VPd in Pnma by DFT-HSE06 (remark: doubtful: it includes the strain energy of another functional's geometry) -> E_f -0.16 eV/atom